formula  symmetry  system  method  remark  result  lab value
HfTiVN3  Imm2, #44  -  RPA@r²SCAN  doubtful: it includes the strain energy of another functional's geometry  ΔE_f -1.52 eV per atom  -
KLaS2  P63/mmc, #194  -  r²SCAN+D3(BJ)-ATM  -  average electron effective mass 0.73 m_e  -
Ge2N2O  Cmc21  -1% uniaxial strain along [010]  HSE06+BSE  -  n_BSE(589 nm) 2.108  Ge2N2O (phase not stated): refractive index = 1.8 (film, GeO2 layer nitrided by long ammonia anneal)
TlZnRhI6  P312, #149  -  PET-MAD-S 1.6 (machine-learned potential)  -  volume per atom 38.3 Å³/atom  -